DFT results

RuAl (Pm-3m), in tension along [110], other stresses relaxed | PBEsol | true tensile stress (at 1% tensile strain): 2.95 GPa | true tensile stress (at 2.5% tensile strain): 7.17 GPa | true tensile stress (at 5% tensile strain): 13.5 GPa | true tensile stress (at 7.5% tensile strain): 19.1 GPa | true tensile stress (at 10% tensile strain): 23.9 GPa | true tensile stress (at 12.5% tensile strain): 28.0 GPa
Ir (Fm-3m, no. 225), under a constant hydrostatic pressure of 8 GPa, in tension along [100], other stresses relaxed, stress and strain counted from the hydrostatic state | RPBE | true tensile stress (at 1% tensile strain): 4.65 GPa | true tensile stress (at 2.5% tensile strain): 11.5 GPa | true tensile stress (at 5% tensile strain): 21.8 GPa | true tensile stress (at 7.5% tensile strain): 30.6 GPa | true tensile stress (at 10% tensile strain): 37.8 GPa
BaTiO3 (P4mm), tetragonal perovskite structure, in tension along [001], other stresses relaxed | PBEsol (remark: in r2SCAN the structure is unstable, or nearly so, even before it's strained) | true tensile stress (at 12.5% tensile strain): 3.97 GPa | true tensile stress (at 15% tensile strain): 3.85 GPa
GaN (P63mc), ordered alloy with In on 1 of 4 Ga sites, wurtzite structure, neutral Ga3InN4 cell of symmetry P3m1, In fills whole (0001) planes, in tension along [0001], other stresses relaxed | r²SCAN | true tensile stress (at 1% tensile strain): 3.22 GPa | true tensile stress (at 2.5% tensile strain): 8.01 GPa | true tensile stress (at 5% tensile strain): 15.7 GPa | true tensile stress (at 7.5% tensile strain): 22.5 GPa | true tensile stress (at 10% tensile strain): 28.0 GPa | true tensile stress (at 12.5% tensile strain): 31.5 GPa
Cu (Fm-3m), in uniaxial strain normal to (100), lateral lattice held | RPBE | true tensile stress (at 1.2% tensile strain): 1.78 GPa | true tensile stress (at 3% tensile strain): 4.28 GPa | true tensile stress (at 6% tensile strain): 7.98 GPa | true tensile stress (at 9% tensile strain): 11.1 GPa | true tensile stress (at 12% tensile strain): 13.7 GPa | true tensile stress (at 15% tensile strain): 15.8 GPa
Al$_2$O$_3$ (R-3c, no. 167), corundum-type structure, in tension along [10-1-1], other stresses relaxed | RPBE | true tensile stress (at 1% tensile strain): 3.04 GPa | true tensile stress (at 2.5% tensile strain): 7.04 GPa | true tensile stress (at 5% tensile strain): 12.1 GPa | true tensile stress (at 7.5% tensile strain): 15.0 GPa | true tensile stress (at 8.8% tensile strain): 15.4 GPa | true tensile stress (at 9.4% tensile strain): 15.4 GPa
Ru (P63/mmc), under a constant hydrostatic pressure of 4 GPa, in tension along [0001], other stresses relaxed, stress and strain counted from the hydrostatic state | PBEsol | true tensile stress (at 1% tensile strain): 6.17 GPa | true tensile stress (at 2.5% tensile strain): 14.9 GPa | true tensile stress (at 5% tensile strain): 27.8 GPa | true tensile stress (at 7.5% tensile strain): 38.7 GPa
CdTe (F-43m), in tension along [110], other stresses relaxed | PBEsol | true tensile stress (at 25% tensile strain): 4.58 GPa
SiO2 (P3121), α-quartz structure, in tension along [0001], other stresses relaxed | PBEsol | true tensile stress (at 37.5% tensile strain): 58.7 GPa | true tensile stress (at 40% tensile strain): 63.7 GPa | true tensile stress (at 42.5% tensile strain): 68.5 GPa | true tensile stress (at 45% tensile strain): 72.9 GPa
AlN (P63mc), ordered alloy with Sc on 1 of 6 Al sites, wurtzite structure, neutral Al5ScN6 cell of symmetry P31m, in tension along [0001], other stresses relaxed | r²SCAN | true tensile stress (at 1% tensile strain): 2.56 GPa | true tensile stress (at 2.5% tensile strain): 6.61 GPa | true tensile stress (at 5% tensile strain): 13.7 GPa | true tensile stress (at 7.5% tensile strain): 20.7 GPa | true tensile stress (at 10% tensile strain): 27.3 GPa | true tensile stress (at 12.5% tensile strain): 32.9 GPa
CaF2 (Fm-3m), fluorite-type structure, in tension along [110], other stresses relaxed | PBEsol (remark: past the first instability in r2SCAN) | true tensile stress (at 27.5% tensile strain): 11.5 GPa | true tensile stress (at 30% tensile strain): 11.3 GPa
GaAs (F-43m, no. 216), ordered alloy formed by replacing 1 out of every 8 Ga atoms with B, neutral Ga7BAs8 cell of symmetry F-43m, in tension along [111], other stresses relaxed | RPBE | true tensile stress (at 1% tensile strain): 1.20 GPa | true tensile stress (at 2.5% tensile strain): 2.88 GPa | true tensile stress (at 5% tensile strain): 5.38 GPa | true tensile stress (at 6.2% tensile strain): 6.36 GPa | true tensile stress (at 7.5% tensile strain): 7.21 GPa | true tensile stress (at 8.1% tensile strain): 7.25 GPa
Si (Fd-3m), ordered alloy with As on 1 of 16 Si sites, neutral Si15As cell of symmetry F-43m, in tension along [111], other stresses relaxed | RPBE | true tensile stress (at 1% tensile strain): 1.31 GPa | true tensile stress (at 2.5% tensile strain): 3.26 GPa | true tensile stress (at 5% tensile strain): 6.62 GPa | true tensile stress (at 7.5% tensile strain): 9.77 GPa | true tensile stress (at 10% tensile strain): 12.3 GPa | true tensile stress (at 12.5% tensile strain): 13.8 GPa
Al (Fm-3m, no. 225), under a constant hydrostatic pressure of 4 GPa, in tension along [100], other stresses relaxed, stress and strain counted from the hydrostatic state | PBEsol (remark: past the first instability in r2SCAN) | true tensile stress (at 35% tensile strain): 17.3 GPa | true tensile stress (at 37.5% tensile strain): 17.4 GPa | true tensile stress (at 40% tensile strain): 17.4 GPa | true tensile stress (at 42.5% tensile strain): 17.3 GPa | true tensile stress (at 45% tensile strain): 17.1 GPa | true tensile stress (at 47.5% tensile strain): 16.9 GPa
AuAl$_2$ (Fm-3m, no. 225), fluorite-type structure, in tension along [111], other stresses relaxed | PBEsol | true tensile stress (at 15% tensile strain): 14.3 GPa | true tensile stress (at 17.5% tensile strain): 15.1 GPa | true tensile stress (at 20% tensile strain): 15.6 GPa | true tensile stress (at 22.5% tensile strain): 15.6 GPa | true tensile stress (at 25% tensile strain): 15.4 GPa | true tensile stress (at 27.5% tensile strain): 14.2 GPa
NiSi (Pnma, no. 62), MnP-type structure, axes b < a < c, in tension along [101], other stresses relaxed | PBEsol (remark: not well converged with the k-mesh, so an early peak may not be real) | true tensile stress (at 1% tensile strain): 1.66 GPa | true tensile stress (at 2.5% tensile strain): 3.95 GPa | true tensile stress (at 3.1% tensile strain): 4.89 GPa | true tensile stress (at 3.8% tensile strain): 5.52 GPa
MoS$_2$ (P6$_3$/mmc, no. 194), 2H polytype, in tension along [2-1-10], other stresses relaxed | rev-vdW-DF2 | true tensile stress (at 13.8% tensile strain): 15.7 GPa | true tensile stress (at 14.4% tensile strain): 15.8 GPa | true tensile stress (at 14.7% tensile strain): 15.9 GPa
Ta (Im-3m, no. 229), in tension along [221], other stresses relaxed | r²SCAN | true tensile stress (at 1% tensile strain): 1.90 GPa | true tensile stress (at 2.5% tensile strain): 4.83 GPa | true tensile stress (at 5% tensile strain): 9.01 GPa | true tensile stress (at 7.5% tensile strain): 11.7 GPa | true tensile stress (at 10% tensile strain): 13.1 GPa | true tensile stress (at 12.5% tensile strain): 15.6 GPa
GeTe (R3m, no. 160), polar rhombohedral structure, in tension along [10-10], other stresses relaxed | r²SCAN | true tensile stress (at 1% tensile strain): 0.67 GPa | true tensile stress (at 1.75% tensile strain): 1.01 GPa | true tensile stress (at 2.1% tensile strain): 1.09 GPa
LiNbO$_3$ (R3c, no. 161), LiNbO3-type structure, in uniaxial strain normal to (0001), lateral lattice held | PBEsol | true tensile stress (at 1.2% tensile strain): 2.72 GPa | true tensile stress (at 3% tensile strain): 6.59 GPa | true tensile stress (at 6% tensile strain): 12.3 GPa | true tensile stress (at 9% tensile strain): 17.0 GPa
TaN (Fm-3m, no. 225), in tension along [110], other stresses relaxed | RPBE (remark: in r2SCAN the structure is unstable, or nearly so, even before it's strained) | true tensile stress (at 10% tensile strain): 6.47 GPa
InP (F-43m, no. 216), under a constant hydrostatic pressure of 8 GPa, in tension along [100], other stresses relaxed, stress and strain counted from the hydrostatic state | r²SCAN | true tensile stress (at 1% tensile strain): 0.58 GPa | true tensile stress (at 2.5% tensile strain): 1.53 GPa | true tensile stress (at 5% tensile strain): 3.28 GPa | true tensile stress (at 7.5% tensile strain): 5.27 GPa | true tensile stress (at 10% tensile strain): 7.45 GPa | true tensile stress (at 12.5% tensile strain): 9.78 GPa
TiSi2 (Fddd), C54 structure, axes b < a < c, in tension along [010], other stresses relaxed | r²SCAN | true tensile stress (at 1% tensile strain): 3.14 GPa | true tensile stress (at 2.5% tensile strain): 7.42 GPa | true tensile stress (at 5% tensile strain): 13.5 GPa | true tensile stress (at 7.5% tensile strain): 18.5 GPa | true tensile stress (at 10% tensile strain): 22.4 GPa | true tensile stress (at 12.5% tensile strain): 25.4 GPa
Mo (Im-3m), under a constant hydrostatic tension of 2 GPa, in tension along [100], other stresses relaxed, stress and strain counted from the hydrostatic state | RPBE | true tensile stress (at 12.5% tensile strain): 26.8 GPa | true tensile stress (at 13.8% tensile strain): 26.4 GPa | true tensile stress (at 15% tensile strain): 25.4 GPa